First-principles data

scission of Al(C2H5)Cl2* into Al(C2H5)Cl* and Cl* on γ-TiAl(110) terminated by Al / rev-vdW-DF2 / r(Al···Cl) of the scissile bond in the transition structure: 3.21 Å / magnitude of the imaginary vibrational wavenumber at the saddle point, slab kept rigid: 63 1/cm / net charge on the adsorbate at the saddle point (Bader partitioning): -1.34 e / ZPE correction to Ea,fwd: -0.01 eV
splitting of chemisorbed AlH3Cl into adsorbed AlH3 and a chlorine adatom on Al-terminated RuAl(100) / rev-vdW-DF2 / r(Al···Cl) of the scissile bond in the transition structure: 3.92 Å / magnitude of the imaginary vibrational wavenumber at the saddle point, slab kept rigid: 26 1/cm / net charge on the adsorbate at the saddle point (Bader partitioning): -1.29 e / ZPE correction to Ea,fwd: -0.07 eV
AlH(CH3)Cl(ads) → AlH(CH3)(ads) + Cl(ads) on Al3Sc(111) with mixed Al/Sc termination / rev-vdW-DF2 / r(Al···Cl) of the scissile bond in the transition structure: 2.42 Å / magnitude of the imaginary vibrational wavenumber at the saddle point, slab kept rigid: 14 1/cm / net charge on the adsorbate at the saddle point (Bader partitioning): -0.68 e / ZPE correction to Ea,fwd: 0.00 eV
cleavage of chlorine from surface-bound AlClI2, with AlI2 and Cl both staying adsorbed, on θ-CuAl2(001) terminated by aluminum / rev-vdW-DF2 / r(Al···Cl) of the scissile bond in the transition structure: 3.10 Å / magnitude of the imaginary vibrational wavenumber at the saddle point, slab kept rigid: 69 1/cm / net charge on the adsorbate at the saddle point (Bader partitioning): -1.39 e / ZPE correction to Ea,fwd: -0.01 eV
the reaction AlHCl* → AlH* + Cl* on Al/Rh-terminated RhAl(110) / rev-vdW-DF2 / r(Al···Cl) of the scissile bond in the transition structure: 2.71 Å / magnitude of the imaginary vibrational wavenumber at the saddle point, slab kept rigid: 80 1/cm / net charge on the adsorbate at the saddle point (Bader partitioning): 0.37 e / ZPE correction to Ea,fwd: -0.01 eV
AlCl2* → AlCl* + Cl* on Ir(111) / rev-vdW-DF2 / r(Al···Cl) of the scissile bond in the transition structure: 3.51 Å / magnitude of the imaginary vibrational wavenumber at the saddle point, slab kept rigid: 24 1/cm / net charge on the adsorbate at the saddle point (Bader partitioning): 0.89 e / ZPE correction to Ea,fwd: -0.01 eV
reaction Al(EtCp)Cl2* → Al(EtCp)Cl* + Cl* on Al/Co-terminated CoAl(110) / rev-vdW-DF2 / r(Al···Cl) of the scissile bond in the transition structure: 2.56 Å / magnitude of the imaginary vibrational wavenumber at the saddle point, slab kept rigid: 70 1/cm / net charge on the adsorbate at the saddle point (Bader partitioning): -0.88 e / ZPE correction to Ea,fwd: -0.01 eV
splitting of chemisorbed AlClF into adsorbed AlF and a chlorine adatom on Al-terminated Al3Ti(110) / rev-vdW-DF2 / r(Al···Cl) of the scissile bond in the transition structure: 3.16 Å / magnitude of the imaginary vibrational wavenumber at the saddle point, slab kept rigid: 75 1/cm / net charge on the adsorbate at the saddle point (Bader partitioning): -0.97 e / ZPE correction to Ea,fwd: -0.02 eV